Computed values

When a surface Ga atom (bonded to 3 O and F; 3.0 Å below the surface's top heavy atom; one of 4 alike) of fluorinated β-Ga2O3(010), with 2.9 terminal F and 8.7 bridging F per nm² is calculated with PBEsol ΔSCF on r²SCAN+rVV10 geometries (remark: its lab check passed, but had no case like this; the surface is metastable, as it has a lower form; its calibration, in a metal, may not carry over), the Ga 2p3/2 core-electron binding energy (CEBE) relative to vacuum after calibration to a single measured line is 1124.68 eV.
When an O atom (neighbours Ga at 1.88 Å (which has 5 O), Ga at 1.89 Å (4 O), Ga at 1.90 Å (3 O); 2.93 Å from the defect) at an O vacancy (charge +1; the missing O was bonded to 1 In and 2 Ga; nearest metals Ga at 1.8 Å, Ga at 2.0 Å, In at 3.1 Å, Ga at 3.2 Å and Zn at 3.3 Å) in amorphous oxide with a metal composition of In:Ga:Zn = 1:4:1 is calculated with r2SCAN (remark: not checked against measurements; a learned potential made the glass; this form is never the stable one in HSE06), the ¹⁷O isotropic hyperfine coupling constant is -62.7 MHz, the ¹⁷O hyperfine principal value (smallest in magnitude) is -54.5 MHz, the principal ¹⁷O hyperfine coupling constant of intermediate magnitude is -54.8 MHz and the principal ¹⁷O hyperfine coupling constant of largest magnitude is -78.8 MHz.
When the addition reaction MoO2I2 + BH3 → MoH(O)(BH2O)I2 in the gas phase is calculated with ωB97X-D3(BJ), the molar entropy of the transition structure for elementary step 2 of 2 on the singlet PES relative to the separated reactants (298 K, 1 bar) is -140.9 J/(mol K) and the ZPE(TS) − ΣZPE(separated reactants) for step 2 of 2 on the singlet path is 9.3 kJ/mol.
We ran RPBE//r²SCAN+rVV10 on methoxytrimethylsilane adsorbed on clean Cu(111) surface (0.88 nm² surface unit cell) (remark: not checked against measurements) and found that its non-dissociative adsorption energy (negative if bound) is 0.60 eV.
When O_P in InP (charge 0, spin 1/2, about Td symmetry, nucleus: In with 1 O at 2.31 Å and 3 P at 2.58 to 2.59 Å, 2.31 Å from the atom with the most spin, mean of 4 alike) is calculated with PBEsol on HSE06 geometries (remark: the isotropic part lacks core polarization), the isotropic part of the ¹¹⁵In hyperfine interaction is 684 MHz and the axial hyperfine parameter b for indium-115 (with A∥ = a + 2b) is 21.9 MHz.
We ran LC-ωPBE-D3(BJ)/SMD//B3LYP-D4 on the aqueous cleavage of the Si-C bond of Si(OH)3-CH2OH (a cluster model of a low-k film, as made or after a plasma) by water (associative mechanism, in pure water, 3 extra water molecules treated explicitly) (remark: this method missed its lab check; in ωB97M-V/SMD it lies below a neighboring minimum, so is no barrier from that side) and found that its Gibbs free energy of the first transition state (Si-O bond formation and 2 H transfers) relative to the separated reactants at 25 °C is 81.3 kJ/mol.
We ran RPBE on interstitial H at the Σ3 (112)[1-10] symmetric tilt grain boundary in L12 Al3Sc (segregant areal density 0.61 nm^-2) (remark: not checked against measurements) and found that its segregation energy relative to the equivalent site in bulk Al3Sc (negative if bound), most stable site is -0.68 eV.
We ran r²SCAN on HSE06 geometries on Mg on Si's site next to N on O's site in alpha-quartz SiO2 [P3221] (charge 0, spin 1/2, about C1 symmetry, nucleus: Mg with 3 O at 1.84 to 2.30 Å and 1 N at 2.10 Å, part of the defect, 2.1 Å from the atom with the most spin) and found that its ²⁵Mg nuclear quadrupole coupling constant is -21.2 MHz and its net spin within the atom's Voronoi cell is -0.001 electrons.
We ran rev-vdW-DF2 on subsurface interstitial N in stepped Mo(321) (1.8 N/nm², most stable site at depth ≤ 2.15 Å) (remark: this method missed its lab check on pure metals) and found that its energy of absorption per N atom from NH3 gas with release of 3/2 H2 gas (negative if exothermic) is 0.69 eV and its relative energy (on-surface nitrogen taken as zero) is 1.49 eV.
We ran r2SCAN on a Ga atom (bonded to 5 O; 3.55 Å from the defect) at interstitial H (charge -1; as H on metal; nearest metals In at 1.8 Å, In at 1.8 Å, Ga at 2.7 Å, Ga at 3.1 Å and In at 3.2 Å) in amorphous InGaZnO4 (remark: not checked against measurements; a learned potential made the glass; usually not the lowest form at this charge; without the cell's charged background, about 0.2 eV higher per unit of positive charge; with the core hole its sign may differ) and found that its initial-state Ga 1s core-level shift (CLS) from the mean Ga binding energy in the defect-free film is 0.35 eV and its Ga 1s binding energy shift in the initial-state approximation, relative to the same atom without the defect is 0.02 eV.
We ran CCSD(T)//ωB97X-D3(BJ) on the gas-phase dissociative electron attachment e⁻ + TiCl2(NMe2) → TiCl(NMe2)⁻ + Cl (remark: not checked against measurements; a ground state's spin is unsure; spin-contaminated) and found that its thermodynamic energy threshold E_thr at 0 K is 4.23 eV.
We ran RPBE//rev-vdW-DF2 on SiF/δ-Ni2Si(100), Ni-terminated surface (lattice constants c > a > b) (1.05 nm² surface supercell) (remark: not checked against measurements; the surface itself rearranges) and found that its adlayer energy of formation normalized per adsorbate, 12.4 adsorbates per nm², reference gases HF, SiH4 and H2 is -1.07 eV and its adlayer energy of formation normalized per adsorbate, 13.4 adsorbates per nm², reference gases HF, SiH4 and H2 is -0.96 eV.